Calculated properties

formula  symmetry  system  theory  remark  highest zone-center phonon frequency [cm-1]
TaRu₃  Pm3̄m  uniaxial strain ∥ [110]: +1%  GGA-PBEsol  without LO-TO splitting  208